Computed values

Q: What does LAK on r2SCAN geometries give for a Ga atom (neighbours O at 1.85 and 1.89 Å; H at 1.55 Å; nearest metal Zn at 2.69 Å; 1.55 Å from the defect) at an O vacancy holding one H (charge 0; as H on metal; the missing O was bonded to 1 In, 1 Ga and 1 Zn; nearest metals Ga at 1.6 Å, In at 1.8 Å, Ga at 2.6 Å, Ga at 3.5 Å and Ga at 3.6 Å) in amorphous InGaZnO4 (remark: not checked against measurements; a learned potential made the glass; the structure isn't a minimum in HSE06; the isotropic part lacks core polarization; this form is never the stable one in HSE06)?
A: The ⁶⁹Ga Fermi-contact hyperfine constant is -45.0 MHz, the ⁶⁹Ga hyperfine tensor eigenvalue closest to zero is 127 MHz, the gallium-69 principal hyperfine parameter A of intermediate magnitude is -127 MHz and the largest-magnitude principal value of the ⁶⁹Ga hyperfine tensor is -136 MHz.